Tl2CuMnS4 (Fddd)
functional: r2SCAN meta-GGA
band centre from the valence band top (filled shells, Mn 3d): -3.18 eV
electrons per atom (filled shells, S 3p): 4.6
band centre from the valence band top (filled shells, S 3p): -3.04 eV

alpha-AgSbS2 (C2/c)
functional: r2SCAN meta-GGA
band centre from the valence band top (filled shells, S 3p): -2.86 eV

CsInSe2 (C2/c)
functional: r2SCAN+rVV10
band centre from the valence band top (filled shells, Se 4p): -1.28 eV

Li3CrPu2S6 (C2/m)
functional: r2SCAN meta-GGA
band centre from the valence band top (filled shells, S 3p): -3.14 eV

CsKNbSe2S (C2/m)
functional: r2SCAN+rVV10
band centre from the valence band top (filled shells, Se 4p): -2.32 eV
electrons per atom (filled shells, S 3p): 4.6
band centre from the valence band top (filled shells, S 3p): -3.54 eV

CsNaThCl6 (P-31c)
functional: r2SCAN+rVV10
band centre from the valence band top (filled shells, Cl 3p): -0.74 eV

In3TeI7 (P3m1)
functional: r2SCAN+rVV10
band centre from the valence band top (filled shells, Te 5p): -1.39 eV
electrons per atom (filled shells, I 5p): 5.2
band centre from the valence band top (filled shells, I 5p): -1.56 eV

Rb2Rh2NpS6 (C2/m)
functional: r2SCAN meta-GGA
band centre from the valence band top (filled shells, Np 5f): -0.66 eV
electrons per atom (filled shells, S 3p): 4.6
band centre from the valence band top (filled shells, S 3p): -3.06 eV

GdCrI6 (C2)
functional: r2SCAN+U+rVV10
band centre from the valence band top (filled shells, I 5p): -1.71 eV

Na2AuSbCl6 (P1)
functional: r2SCAN+rVV10
band centre from the valence band top (filled shells, Cl 3p): -2.58 eV

In5As3Se3 (Pmm2)
functional: r2SCAN+rVV10
band centre from the valence band top (filled shells, As 4p): -2.77 eV
electrons per atom (filled shells, Se 4p): 4.5
band centre from the valence band top (filled shells, Se 4p): -2.48 eV

CsLuZnS3 (Cmcm)
functional: r2SCAN+rVV10
band centre from the valence band top (filled shells, Zn 3d): -6.19 eV
electrons per atom (filled shells, S 3p): 5.0
band centre from the valence band top (filled shells, S 3p): -1.88 eV

Tl3NdPm2S6 (C2/m)
functional: r2SCAN+rVV10
band centre from the valence band top (filled shells, S 3p): -2.43 eV

PbEu2SnTe4 (P4/mmm)
functional: r2SCAN+rVV10
band centre from the valence band top (filled shells, Te 5p): -3.07 eV

RbHgPuTe3 (P21/m)
functional: r2SCAN+rVV10
band centre from the valence band top (filled shells, Pu 5f): -0.95 eV
electrons per atom (filled shells, Te 5s): 1.7
band centre from the valence band top (filled shells, Te 5s): -10.93 eV
electrons per atom (filled shells, Te 5p): 4.6
band centre from the valence band top (filled shells, Te 5p): -2.19 eV

EuAg2SnSe4 (I222)
functional: r2SCAN+rVV10
band centre from the valence band top (filled shells, Sn 5s): -9.45 eV
electrons per atom (filled shells, Sn 5p): 2.1
electrons per atom (filled shells, Se 4p): 4.7
band centre from the valence band top (filled shells, Se 4p): -3.85 eV

AgPuBr4 (C2/m)
functional: r2SCAN+rVV10
band centre from the valence band top (filled shells, Br 4p): -2.92 eV

BaYAuSe3 (C2/m)
functional: r2SCAN+rVV10
band centre from the valence band top (filled shells, Se 4p): -2.76 eV

Cs2Cu2ZrSe4 (C222)
functional: r2SCAN+rVV10
band centre from the valence band top (filled shells, Se 4p): -2.42 eV

KPuS2 (R-3m)
functional: r2SCAN+rVV10
band centre from the valence band top (filled shells, S 3p): -3.17 eV

Cu2GaCl6 (C2/m)
functional: r2SCAN+U+rVV10
band centre from the valence band top (filled shells, Cl 3p): -2.71 eV

Ba3Pb2Cl10 (R-3m)
functional: r2SCAN+rVV10
band centre from the valence band top (filled shells, Cl 3p): -1.38 eV

BiCuS2 (Pnma)
functional: r2SCAN+rVV10
band centre from the valence band top (filled shells, S 3p): -3.72 eV

BiICl2 (C2/m)
functional: r2SCAN+rVV10
band centre from the valence band top (filled shells, Cl 3p): -2.21 eV

AgBi5Se8 (F-43m)
functional: r2SCAN+rVV10
band centre from the valence band top (filled shells, Se 4p): -2.13 eV

Ba2PtUS6 (I4/m)
functional: r2SCAN+rVV10
band centre from the valence band top (filled shells, U 5f): -1.32 eV
electrons per atom (filled shells, S 3p): 4.7
band centre from the valence band top (filled shells, S 3p): -2.37 eV

Sr2InTiS5 (Cmc21)
functional: r2SCAN meta-GGA
band centre from the valence band top (filled shells, S 3p): -3.29 eV

Sn3S2Cl2 (C2/m)
functional: r2SCAN+rVV10
band centre from the valence band top (filled shells, Cl 3p): -3.66 eV

SrGdAgSe2S (Cmcm)
functional: r2SCAN+rVV10
band centre from the valence band top (filled shells, Se 4p): -2.02 eV
electrons per atom (filled shells, S 3p): 5.0
band centre from the valence band top (filled shells, S 3p): -2.83 eV

Ag3SbS4 (I-42m)
functional: r2SCAN meta-GGA
band centre from the valence band top (filled shells, S 3p): -3.13 eV

Na3SbTe3 (P213)
functional: r2SCAN+rVV10
band centre from the valence band top (filled shells, Te 5p): -1.32 eV

RbYTe4 (P4/nbm)
functional: r2SCAN+rVV10
band centre from the valence band top (filled shells, Te 5p): -3.03 eV